Simulation summary

With PBE, we obtain for L12 PtPd3 a ΔE_mix vs. Fm-3m Pd and Fm-3m Pt of -13.47 meV/atom.